Calculated properties

[PBE+D3(BJ)] VSnS3Se (#11): density of states within about 0.4 eV of the Fermi level = 0.568 states/eV per atom, spin polarisation near the Fermi level = 46.91 %, largest spin moment on one atom = 0.833 μB
[PBE] Li2CuTeS3I (Cm): mean distance from Li to its 4 nearest neighbours = 2.580 Å
[HSE06] Na3LiAgCl3Br2 (#44), (100) surface, film 7.9 angstroms in thickness: ionization energy = 6.52 eV
[optB88-vdW] Nb2AsP (#44): density of states within about 0.4 eV of the Fermi level = 0.305 states/eV per atom
[revPBE] HfZrO4 (#59), (010) surface, film 5.4 angstroms in thickness: ionization energy = 4.47 eV
[PBE] Ta3Ti (#225), (110) surface, film 4.7 angstroms in thickness: mean distance to the nearest neighbour = 2.663 Å, distance between the film's outermost nuclei = 2.459 Å, shortest distance between two atoms = 2.654 Å
[PBE] Li2Mg (#63): density of states within about 0.2 eV of the Fermi level = 0.488 states/eV per atom
[LDA] SnSiO4 (#113), (100) surface, film 4.4 angstroms in thickness: ionization energy = 8.25 eV